Crystal, System, Theory, Remark, Normal stress along the film's 6.93 Å in-plane cell edge for bulk material under identical strain (compression negative) [GPa], "in-plane stress σ orthogonal to the 6.93 Å cell vector (bulk reference at the same strain, + tensile, − compressive) [GPa]", "abs(σ_xy) of the bulk at equal strain (x ∥ 6.93 Å cell edge, xy = film plane) [GPa]"
vacuum-separated Hf0.5Zr0.5O2 (111) slab containing 5 cation planes and constructed from the non-centrosymmetric orthorhombic structure (space group Pca2_1), "polar axis c, Hf and Zr in alternate planes, at -3% biaxial strain, bare, faces named by its polarization as cut", r²SCAN+rVV10, not checked against measurements, -12.90, -14.96, 1.14